| Crystal | Space group | System | Functional | Remark | Result |
|---|---|---|---|---|---|
| SiO2 on (110)-oriented Si | - | O atom (bonded to 2 Si at 1.61 to 1.65 Å with an angle of 153°; 3.2 Å from the defect's centre; 0.4 Å into the amorphous SiO2 from the interface) at interstitial O (charge 0; 0.3 Å into the Si from the interface) in a stack | PBEsol ΔSCF on HSE06 geometries | atoms' shifts narrowly missed their lab check; one small model of the interface | O 1s chemical shift from the average binding energy in the bulk-like region of the amorphous SiO2 in the absence of the defect -0.88 eV; initial-state (IS) core-level shift ΔEIS of O 1s, with the mean binding energy inside the defect-free amorphous SiO2 taken as zero 0.11 eV; O 1s final-state shift, referenced to the mean peak position in the interior of the pristine amorphous SiO2 -0.99 eV |
| monoclinic HfO2 | P21/c, monoclinic | Lu-vacancy pair (Lu_Hf–V_O), charge +1, on the O site with 3 Hf at 2.04 to 2.14 Å, atom: O with 2 Hf at 1.99 to 2.10 Å and 1 Lu at 2.21 Å, 2.2 Å from the defect | HSE06 ΔSCF on r2SCAN geometries | such values missed their lab check | O 1s binding energy shift with respect to the corresponding site in the pristine bulk 0.21 eV; O 1s core-level binding energy shift relative to the average over O sites in the perfect crystal -0.04 eV |
| m-HfO2(001) on a-SiO2 | - | O atom (bonded to 2 Si at 1.63 to 1.98 Å and 1 Hf at 2.16 Å; 2.5 Å from the defect's centre; 0.7 Å into the amorphous SiO2 from the interface) at interstitial H (charge -1; 3.1 Å into the amorphous SiO2 from the interface) in a stack | PBEsol ΔSCF on HSE06 geometries | atoms' shifts narrowly missed their lab check; one small model of the interface; includes this model's interface dipole | O 1s XPS chemical shift from the mean line inside the monoclinic HfO2 layer of the defect-free stack 0.68 eV; initial-state component of the O 1s CLS vs. the mean line in the interior of pristine m-HfO2 -0.11 eV; O 1s core-level shift due to final-state effects, taking as reference the mean line inside the defect-free monoclinic HfO2 layer 0.79 eV |
| amorphous In-Ga-Zn oxide (In:Ga:Zn = 3:1:1) | - | O atom (neighbours Zn at 2.05 Å (which has 4 O), Zn at 2.08 Å (4 O), In at 2.10 Å (5 O), In at 2.16 Å (4 O); 2.46 Å from the defect) at an O vacancy (charge +2; the missing O was bonded to 3 In and 1 Zn; nearest metals In at 2.5 Å, In at 2.6 Å, Zn at 2.7 Å, In at 2.9 Å and In at 3.4 Å) | HSE06 ΔSCF on r2SCAN geometries | not checked against measurements; a learned potential made the glass; without the cell's charged background, about 0.2 eV higher per unit of positive charge | O 1s core-level binding energy shift relative to the O average in the defect-free film 0.80 eV |
| a-InGaO (In:Ga = 1:5) | - | O atom (neighbours Ga at 1.85 Å (which has 5 O), Ga at 1.88 Å (5 O), Ga at 1.94 Å (4 O); 2.62 Å from the defect) at an O vacancy (charge 0; the missing O was bonded to 3 Ga; nearest metals Ga at 1.5 Å, Ga at 1.6 Å, Ga at 2.1 Å, Ga at 3.3 Å and Ga at 3.4 Å) | LAK ΔSCF on r2SCAN geometries | not checked against measurements; a learned potential made the glass | O 1s core-level binding energy shift relative to the O average in the defect-free film 0.34 eV |
| model 2 of the amorphous SiO2/amorphous InGaZnO4 heterostructure | - | O atom (bonded to 1 Ga at 1.97 Å, 2 Zn at 1.99 to 2.04 Å and 1 In at 2.36 Å; 2.9 Å from the defect's centre; 3.3 Å into the amorphous InGaZnO4 from the interface) at Cu on Ga's site with added H (charge -1; 3.7 Å into the amorphous InGaZnO4 from the interface) in a stack | HSE06 ΔSCF | atoms' shifts narrowly missed their lab check; one small model of the interface; includes a wider rearrangement of the stack; a lower structure may be missing | XPS binding-energy shift of O 1s from the same atom's defect-free value 0.23 eV |
| Si4O5N2 on Si(001) | - | O atom (bonded to 2 Si at 1.62 to 1.64 Å with an angle of 167°; 5.4 Å from the defect's centre; 0.5 Å into the amorphous Si4O5N2 from the interface) at an N vacancy (charge 0; spin moment 1 μB; 1.6 Å into the amorphous Si4O5N2 from the interface) in a stack | PBEsol ΔSCF on HSE06 geometries | atoms' shifts narrowly missed their lab check; one small model of the interface; the mean of any spin-split line; the carrier is trapped on other atoms nearby | XPS binding-energy shift of O 1s from the same atom's defect-free value -0.05 eV |
| amorphous ZrO2 on amorphous SiO2 | - | O atom (bonded to 3 Zr at 1.96 to 2.18 Å; 3.3 Å from the defect's centre; 1.5 Å into the amorphous ZrO2 from the interface) at an O vacancy (charge +1; spin moment 1 μB; 2.8 Å into the amorphous ZrO2 from the interface) in a stack | r2SCAN ΔSCF on HSE06 geometries | atoms' shifts narrowly missed their lab check; one small model of the interface; the mean of any spin-split line; includes a wider rearrangement of the stack; atoms move off their sites | XPS binding-energy shift of O 1s from the same atom's defect-free value 0.63 eV |